DFT results

Task: estimate the r²SCAN+rVV10 result for the reaction N-H* + Hf(NMe2)4 → N-Hf(NMe2)3* + HNMe2 (Hf(NMe2)4 = tetrakis(dimethylamido)hafnium) at a full inhibitor layer of (3-aminopropyl)triethoxysilane (bound by APTES → SiC9H22NO3* + H*; 1.7 per nm²), less one molecule per cell, on amorphous Si3N4 with 4.3 NH2 and 4.3 NH per nm² (1.16 nm² cell) (remark: one patch of a glass that a learned potential made; the slab has a lower form).
Answer: q_B(reacting Hf, TS) from Bader charge analysis 2.50 e

Task: estimate the r²SCAN+rVV10 result for the reaction HfI4 → HfI3* + I* at a full inhibitor layer of aniline (bound by aniline → C6H6N* + ½ H2; 2.7 per nm²), less one molecule per cell, on bare W(110) (1.48 nm² cell).
Answer: q_B(reacting Hf, TS) from Bader charge analysis 1.63 e and q_B(reacting I, TS) from Bader charge analysis -0.41 e